| Compound | Symmetry | System | Functional | Remark | Result |
|---|---|---|---|---|---|
| hexagonal FeCo₇ intermetallic | P-6m2, hexagonal | - | r2SCAN | - | net magnetization 1.87 Bohr magnetons per atom |
| Ga2Se2Te | I41md | Cr substituting for Ga, 1 in 16 | r2SCAN | - | total spin magnetic moment of the cell 3 Bohr magnetons; max. atomic spin moment m_s 3.055 Bohr magnetons |
| tetragonal neodymium nickel antimonide (NdNiSb₂) | P4/nmm, tetragonal | - | PBEsol | - | calculated VBM–CBM gap 0.00 eV |
| tetragonal ruthenium iridium silicide (Ru₂IrSi₃) | P4/mmm, tetragonal | - | BEEF-vdW | - | near-Fermi-level density of states (DOS, window half-width ≈ 0.4 eV) 0.588 states/eV per atom |
| Pt2Al | Pnma | (100) surface, 5.4 Å film | r2SCAN+SOC | doubtful: it includes the strain energy of another functional's geometry | γ_surf 1.91 J/m2 |
| monoclinic MnFe₅Ni₆ intermetallic | C2/m, monoclinic | (100)-oriented surface, slab thickness = 18.2 Å | MEAM (force field) | - | γ_surf 1.94 J/m2 |
| Sr4RhAu | P4/mmm | - | r2SCAN-L | - | near-Fermi-level density of states (DOS, window half-width ≈ 0.4 eV) 0.433 states/eV per atom |
| Ag3TeSeS2F | Cm | - | r2SCAN | - | cell volume per atom 23.8 Å³ per atom |
| orthorhombic ordered Si₀.₅Ge₀.₃₇₅Sn₀.₁₂₅ | Amm2, orthorhombic | neutral silicon-site vacancy (next to 2 Ge, 1 Si and 1 Sn), 32-atom simulation cell | r2SCAN | - | avg. 1NN radial relaxation around the defect (+ outward, − inward) -0.444 angstrom; largest displacement of a host atom 1.973 angstrom |
| tetragonal Ag₅Cu₃ intermetallic | I4mm, tetragonal | (100)-oriented surface, slab thickness = 9.9 Å | WC | - | near-Fermi-level density of states (DOS, window half-width ≈ 0.2 eV) 0.276 states/eV per atom |
| In3Ga2Te5 | I4/mmm | (110) surface, 6.1 Å film | HSE12 | - | calculated VBM–CBM gap 0.00 eV |
| monoclinic ordered Ga₀.₇₅Al₀.₂₅P₀.₃₇₅As₀.₆₂₅ | Pm, monoclinic | - | LDA | - | calculated max. energy gap near E_F 0.951 eV; calculated energy separation between the highest filled and lowest empty states 0.951 eV |